Calculated properties

r2SCAN+rVV10 predicts that the reaction MoO2Cl2 → MoOCl2* + O* on Co(0001) with 1 ML of H in fcc hollow sites (slab cell with a surface area of 0.84 nm²) (remark: not checked against measurements) has a reaction energy (from the separated reactants to the adsorbed products) of 1.74 eV. r2SCAN+rVV10 gives the reaction MoCl5 → MoCl4* + Cl* at a full inhibitor layer of methanesulfonic acid (bound by MeSO3H → CH3SO3* + ½ H2; 5.6 per nm²), less one molecule per cell, on clean TiN(100) (slab cell with a surface area of 1.78 nm²) (remark: not checked against measurements) a reaction energy (from the separated reactants to the adsorbed products) of -1.89 eV. HSE06-D3(BJ)//r2SCAN+rVV10 predicts that the reaction O-H* + MoO2(acac)2 → O-MoO2(acac)* + Hacac (MoO2(acac)2 = bis(acetylacetonato)dioxomolybdenum) on Cu2O(100) with 5.6 bridging OH per nm² (a model of copper's native oxide) (1.43 nm² cell) (remark: not checked against measurements; a structure isn't fully relaxed) has a reaction energy (from the separated reactants to the adsorbed products) of -1.01 eV and a desorption energy of the gaseous product of 0.07 eV. r2SCAN+rVV10 gives the reaction O-H* + Mo(NtBu)2(NMe2)2 → O-Mo(NtBu)(NHtBu)(NMe2)2* (Mo(NtBu)2(NMe2)2 = bis(tert-butylimido)bis(dimethylamido)molybdenum) on amorphous HfO2 with 6.7 OH per nm² (2.39 nm² cell) (remark: not checked against measurements; one patch of a glass that a learned potential made) a reaction energy (from the separated reactants to the adsorbed products) of -2.09 eV. rev-vdW-DF2//r2SCAN+rVV10 predicts that the reaction Ru(PhEt)(Et-chd) → RuC8H12* + C8H10* (and then C8H10 leaves to the gas; Ru(PhEt)(Et-chd) = (1-ethyl-1,4-cyclohexadiene)(ethylbenzene)ruthenium) on non-crystalline Ta2O5 with 4.7 surface OH groups per square nanometer (slab cell with a surface area of 1.27 nm²) (remark: not checked against measurements; one patch of a glass that a learned potential made; the slab has a lower form) has a reaction energy (from the separated reactants to the adsorbed products, with the surface annealed) of -0.11 eV, a reaction energy (from the separated reactants to the separated products, with the surface annealed) of 0.50 eV and a desorption energy of the gaseous product of 0.61 eV. r2SCAN+rVV10 gives the reaction MoF5* + H2 → MoHF4* + HF on amorphous WO3 with 4.1 OH per nm² (a model of tungsten's native oxide), carrying the product of MoF6 → MoF5* + F* (slab cell with a surface area of 1.46 nm²) (remark: not checked against measurements; one patch of a glass that a learned potential made; the precursor's own reaction is doubtful) a reaction energy (from the separated reactants to the separated products) of 1.06 eV and a reaction energy (from the separated reactants to the separated products, with the surface annealed) of 0.92 eV. rev-vdW-DF2//r2SCAN+rVV10 predicts that the reaction MoOF3* + H2 → MoHOF2* + HF on wurtzite CoO(0001) with 5.7 bridging OH per nm² (a model of cobalt's native oxide), carrying the product of MoOF4 → MoOF3* + F* (1.40 nm² cell) (remark: not checked against measurements; the precursor's own reaction is doubtful; this method nearly closes the oxide's gap) has a reaction energy (from the separated reactants to the separated products) of 1.49 eV and a reaction energy (from the separated reactants to the separated products, with the surface annealed) of 1.13 eV. r2SCAN+rVV10 gives the reaction MoCl5 → MoCl4* + Cl* at a full inhibitor layer of pyridine (bound by pyridine → C5H4N* + ½ H2; 5.2 per nm²) on bare TaN(100) (cubic, distorted) (slab cell with a surface area of 1.54 nm²) (remark: not checked against measurements; a product has no bond to the surface, and might desorb; its electronic state is in doubt; the ideal slab's distortion is peculiar to this cell; the reference layer relaxed to a lower form) a reaction energy (from the separated reactants to the adsorbed products) of -1.42 eV.